First-principles data

## MoSSe [Pnma], atomically thin sheet, 3-layer stack
HSE06@PBE results
conduction band minimum below the vacuum level: 3.72 eV

## TaWSe4, V substituting for Ta in a sheet, 1 in 6
DFT-r2SCAN results
E_vac − E_F: 5.48 eV

## wurtzite GaN (10-10), 8.3 Å thick film
DFT-PBEsol results
surface energy: 1.75 J/m^2

## In2SeS [R3m], sheet, 1 layer
PET-MAD-S 1.6+D3(BJ) (machine-learned potential) results
cleavage energy: 0.30 J/m^2

## Ga2BAs3 [P3m1], neutral interstitial boron (B_i), 24-site supercell
rev-vdW-DF2 results
calculated widest DOS gap near the Fermi level E_F: 0.281 eV
calculated occupied-unoccupied gap: 0.000 eV

## Y2OTe2 (11-20) [P-6m2], 8.0 Å thick film
SevenNet-0 (machine-learned potential) results
surface energy: 0.24 J/m^2

## C40 NbSi2 [P6422], (0001) surface, 6.6 Å film
DFT-PBE results
surface energy: 2.25 J/m^2

## WMo3Se2Te6 [Imm2], phosphorus-on-selenium substitution (P_Se), 1 out of 4
PET-OMat-S (machine-learned potential) results
remark: doubtful: it includes the strain energy of another functional's geometry
substitutional energy: 0.94 eV